{"compound": "c-indium(III) oxide", "system": "pair made of an In vacancy defect and F at the O position, charge -1, spin 1/2, on the In site with 6 O at a mean 2.19 Å, about C1 symmetry, nucleus: In with 6 O at 2.13 to 2.26 Å, 4.76 Å from the atom with the most spin", "method": "r2SCAN on HSE06 geometries", "remark": "this charge is never the stable one; the isotropic part lacks core polarization", "isotropic hyperfine coupling constant a_iso for ¹¹⁵In [MHz]": -40.3, "¹¹⁵In dipolar hyperfine coupling T (A∥ = A_iso + 2T) [MHz]": 2.04}
{"compound": "IGZO", "space_group": "P2/m", "system": "pair made of an In vacancy defect and Al at the Zn position, Ga and Zn ordered in rows, charge -1, spin 1/2, on the In site with 6 O at a mean 2.19 Å, about Cs symmetry, nucleus: In with 6 O at 2.11 to 2.29 Å, 3.97 Å from the atom with the most spin, mean of 2 alike", "method": "PBEsol on HSE06 geometries", "remark": "the isotropic part lacks core polarization", "isotropic hyperfine coupling constant a_iso for ¹¹⁵In [MHz]": -13.6, "¹¹⁵In dipolar hyperfine coupling T (A∥ = A_iso + 2T) [MHz]": 0.18}